{"formula": "KAsSe2", "sg": "Cc", "case": "(10-1) surface", "xc": "r2SCAN meta-GGA", "surface energy [J/m2]": 0.23}